First-principles data

(112̄0) hexagonal NbRuGe surface (P6̄m2), 4.2 Å film
functional: HSE12
theoretical bandgap: 0.0 eV

CaPb2O2Cl2 (C2/m), sheet, 1 layer
functional: optB86b-vdW
theoretical bandgap: 3.1 eV

(100) stannite Cu₂CdGeS₄ surface, 8.2 Å film
functional: DFT (LDA)
theoretical bandgap: 0.5 eV
lab value: bulk Cu2CdGeS4 (orthorhombic, Pmn21): band gap = 2.05 eV

HgSb2, (110) film, about 10 Å thick, with P for the outermost Sb
functional: DFT (r2SCAN)
theoretical bandgap: 0.0 eV

(112̄0) hexagonal Hf₂N₂Se surface (P6₃/mmc), 3.6 Å film
functional: hybrid DFT (HSE06)
theoretical bandgap: 2.2 eV

AcAt₃, (0001)-oriented slab, about 12 Å thick
functional: sX-LDA
theoretical bandgap: 3.0 eV

Hf4AuZnN2 (P-6m2), (11-20) surface, 4.8 Å film
functional: hybrid DFT (HSE06)
theoretical bandgap: 0.0 eV

(112̄0) trigonal VWTaC₃ surface (P3m1), 6.1 Å film
functional: hybrid DFT (HSE06)
theoretical bandgap: 0.0 eV

Ru2Ir2Co (R3m), (11-20) surface, 8.0 Å film
functional: DFT-PBEsol
theoretical bandgap: 0.0 eV

tetragonal WCo₂Pt (I4̄m2)
functional: hybrid DFT (HSE06)
theoretical bandgap: 0.0 eV

triclinic RbK₃Cl₈ (P1)
functional: HSEsol
theoretical bandgap: 3.8 eV

Nb₄CrSi₃, (101)-oriented slab, about 9 Å thick, with Hf for the outermost Nb
functional: hybrid DFT (HSE06)
theoretical bandgap: 0.0 eV